Calculated properties

1. orthorhombic iridium cobalt nickel silicide (IrCo2NiSi4) (space group #47): PET-OMat-S (machine-learned potential) lowest optical phonon frequency at Γ (imaginary shown as negative) -88.10 cm^-1
2. Zn2Ti2SnO8 (space group C2/m): LC-ωPBE atomic volume 11.5 Å^3/atom
3. trigonal yttrium scandium gold silicide (YScAu2Si2) (space group #156), P = 12 GPa: rSCAN atomic volume 17.4 Å^3/atom
4. tetragonal Nb-Ru-Mo compound NbRu4Mo5 (space group #123): PET-OMat-S (machine-learned potential) lowest optical phonon frequency at Γ (imaginary shown as negative) 20.45 cm^-1
5. trigonal Pb3Zn5S6Se2 (space group #156): PET-MAD-S 1.6 (machine-learned potential) formation enthalpy -0.76 eV/atom
6. spinel CdAl2O4, P = 4 GPa: r²SCAN atomic volume 10.3 Å^3/atom
7. rhombohedral barium sodium arsenide (BaNa6As) (space group #166): WC formation enthalpy -0.10 eV/atom
8. C10H8BrNO2S (space group P-1): HSE06+D3 volumetric mass density 1.727 g cm⁻³, ⟨dNN⟩ 1.196 angstrom, unit-cell edge length a 7.809 angstrom, unit-cell parameter b 8.887 angstrom, c-axis length 9.024 angstrom, mean first-shell distance at the Br site 1.891 angstrom
9. Ag2CuIn (space group P4/mmm): GGA-PBEsol (remark: doubtful) ⟨vF⟩ 11.84 10⁵ m/s
10. orthorhombic GeSiC (space group #46): LDA formation enthalpy 0.54 eV/atom
11. hexagonal NaInAsH (space group #186): MACE-MPA-0 (machine-learned potential) (remark: without LO-TO splitting) highest optical phonon frequency at Γ 1335 cm^-1
12. tetragonal vanadium tungsten germanide (VWGe) (space group #129): mBEEF theoretical VBM–CBM gap 0.00 eV